Task: estimate the SevenNet-0 (machine-learned potential) result for In4PSb3 (space group P3m1).
Answer: ΔE<sub>f</sub> -0.11 eV/atom

Task: estimate the GGA-PBEsol result for Cs3Nb2BiO9 (space group P-3m1).
Answer: C<sub>33</sub> 273.6 GPa, C<sub>44</sub> 102.2 GPa, ν (Hill average) 0.217, polycrystalline longitudinal elastic wave velocity v<sub>l</sub> 6.202 km/s, speed of sound (shear waves, polycrystal) 3.728 km/s and elastic Debye temperature θ<sub>D</sub> 504.7 K

Task: estimate the GGA-PBEsol result for monoclinic SrCa<sub>3</sub>Ge<sub>2</sub>O<sub>8</sub> (space group #6).
Answer: speed of sound (shear waves, polycrystal) 3.814 km/s and elastic Debye temperature θ<sub>D</sub> 550.3 K

Q: What does SG4 give for rhombohedral AuAlS<sub>2</sub> (space group #166)?
A: The hole effective mass (harmonic mean over directions) is 0.598 m₀, the arithmetic mean of the Voigt and Reuss shear moduli is 29.52 GPa, the VRH-averaged elastic modulus E is 79.58 GPa, the C<sub>11</sub> is 114.8 GPa and the C<sub>12</sub> is 39.18 GPa.

Q: What does PET-MAD-S 1.6 (machine-learned potential) give for hexagonal MgZrAg (space group #194)?
A: The arithmetic mean of the Voigt and Reuss shear moduli is 33.90 GPa, the VRH-averaged elastic modulus E is 88.82 GPa, the C<sub>11</sub> is 130.0 GPa, the C<sub>12</sub> is 54.47 GPa, the C<sub>13</sub> is 45.33 GPa and the C<sub>33</sub> is 151.6 GPa.

Task: estimate the GGA-PBEsol result for rhombohedral ordered YSe<sub>0.5</sub>S<sub>0.5</sub> (space group #160).
Answer: computed E<sub>gap</sub> 0.00 eV

Task: estimate the vdW-DF3-opt1 result for PtRhIn2 (space group P4/mmm).
Answer: ΔE<sub>f</sub> -0.40 eV/atom

Q: What does GGA-PBEsol give for cubic Mn<sub>2</sub>RuSi (space group #216) (remark: doubtful)?
A: The magnetic moment per atom is 0.50 μB/atom.

Q: What does PET-MAD-S 1.6 (machine-learned potential) give for trigonal SrAg<sub>2</sub>Se<sub>2</sub> (space group #164)?
A: The C<sub>44</sub> is 10.39 GPa, the ν (Hill average) is 0.355, the polycrystalline longitudinal elastic wave velocity v<sub>l</sub> is 3.417 km/s, the speed of sound (shear waves, polycrystal) is 1.621 km/s and the elastic Debye temperature θ<sub>D</sub> is 185.8 K.

Q: What does PET-OMat-S (machine-learned potential) give for monoclinic SrCa<sub>3</sub>Ag<sub>6</sub>In<sub>2</sub> (space group #6)?
A: The ΔE<sub>f</sub> is -0.34 eV/atom.

Q: What does HSE06 give for rhombohedral Ba<sub>2</sub>Rh<sub>2</sub>Zn (space group #166) ((0001) biaxial strain, ε = -0.8%)?
A: The computed E<sub>gap</sub> is 0.00 eV.

Q: What does HSE06 give for orthorhombic In<sub>3</sub>RhGa<sub>2</sub> (space group #71) (cell parameters taken from Mg<sub>3</sub>RhGa<sub>2</sub>) (remark: doubtful: it relaxed to a cell whose proportions differ from the given one's by over 8%; without LO-TO splitting)?
A: The highest-frequency Γ mode without LO–TO splitting is 228 1/cm.

Task: estimate the HSE06 result for CrGe (space group P213) (remark: doubtful; without LO-TO splitting).
Answer: highest-frequency Γ mode without LO–TO splitting 232 1/cm

Task: estimate the HLE16 result for trigonal FrRb<sub>2</sub>Br<sub>3</sub> (space group #164).
Answer: orientationally averaged electronic relative permittivity ε<sub>r</sub>,∞ 2.085, long-wavelength refractive index n<sub>∞</sub> averaged over polarisation directions 1.444 and birefringence (n<sub>e</sub> − n<sub>o</sub>) 0.004

Q: What does GGA-PBEsol give for CaTl2Br4 (space group C2/m)?
A: The bulk modulus B is 13 GPa.

Q: What does HSE06+D3(BJ) give for CdI2-type SiS2 (space group P-3m1)?
A: The computed lowest direct band-gap energy E<sub>dir</sub> is 2.876 eV.

Q: What does GGA-PBEsol give for tetragonal Zr<sub>2</sub>Ti<sub>2</sub>PbAs (space group #107) (remark: without LO-TO splitting)?
A: The highest-frequency Γ mode without LO–TO splitting is 313 1/cm.

Q: What does MACE-MPA-0 (machine-learned potential) give for trigonal In<sub>3</sub>GaSb<sub>2</sub>As<sub>6</sub> (space group #156) (cell parameters taken from In<sub>3</sub>GaAl<sub>2</sub>As<sub>6</sub>) (remark: without LO-TO splitting)?
A: The highest-frequency Γ mode without LO–TO splitting is 272 1/cm.

Task: estimate the GGA-PBEsol result for monoclinic ordered ZnS<sub>0.75</sub>Te<sub>0.25</sub> (space group #8).
Answer: ΔE<sub>f</sub> -0.66 eV/atom

Task: estimate the LDA result for orthorhombic Mg<sub>3</sub>S<sub>2</sub>Se (space group #71).
Answer: ΔE<sub>f</sub> -1.41 eV/atom

Task: estimate the TASK result for CuAl2-type AgIn<sub>2</sub>.
Answer: density of states within about 0.2 eV of the Fermi energy 0.353 states/eV per atom

Task: estimate the GGA-PBEsol result for WMoSi3C5 (space group R3m) (remark: without LO-TO splitting).
Answer: highest-frequency Γ mode without LO–TO splitting 803 1/cm

Task: estimate the WC result for orthorhombic ReRh<sub>2</sub> (space group #71).
Answer: computed E<sub>gap</sub> 0.00 eV

Task: estimate the r²SCAN result for orthorhombic WRuCoCu (space group #47).
Answer: softest optical mode frequency at q = 0 (negative if unstable) 105.3 1/cm

Task: estimate the DD-r²SCANH result for monoclinic AlScIn<sub>2</sub>N<sub>4</sub> (space group #12).
Answer: computed E<sub>gap</sub> 2.91 eV

Q: What does rVV10 give for GeClBr (space group C2/m) (at 4 GPa) (remark: without LO-TO splitting)?
A: The highest-frequency Γ mode without LO–TO splitting is 223 1/cm.

Q: What does r²SCAN give for tetragonal Zr<sub>2</sub>Ir<sub>2</sub>BiSb (space group #115)?
A: The ΔE<sub>f</sub> is -0.95 eV/atom.

Q: What does SevenNet-l3i5 (machine-learned potential) give for tetragonal LuAgO (space group #129)?
A: The C<sub>44</sub> is 12.79 GPa, the ν (Hill average) is 0.405, the polycrystalline longitudinal elastic wave velocity v<sub>l</sub> is 3.388 km/s, the speed of sound (shear waves, polycrystal) is 1.352 km/s and the elastic Debye temperature θ<sub>D</sub> is 174.4 K.

Task: estimate the PET-OMAD-S (machine-learned potential) result for rhombohedral In<sub>4</sub>PBiSb<sub>2</sub> (space group #160).
Answer: C<sub>44</sub> 17.32 GPa, ν (Hill average) 0.301, polycrystalline longitudinal elastic wave velocity v<sub>l</sub> 3.392 km/s, speed of sound (shear waves, polycrystal) 1.809 km/s and elastic Debye temperature θ<sub>D</sub> 187.8 K

Task: estimate the GGA-PBEsol result for trigonal Ba<sub>3</sub>Zr<sub>2</sub>PbO<sub>9</sub> (space group #164) ((0001) biaxial strain, ε = -2.25%) (remark: without LO-TO splitting).
Answer: highest-frequency Γ mode without LO–TO splitting 805 1/cm

Q: What does HSEsol+SOC give for tetragonal TiTa<sub>2</sub>Al<sub>2</sub> (space group #127)?
A: The V/N is 16.4 Å^3/atom.

Task: estimate the WC result for monoclinic ordered Sn<sub>0.25</sub>Ge<sub>0.75</sub>Se<sub>2</sub> (space group #5).
Answer: V/N 28.6 Å^3/atom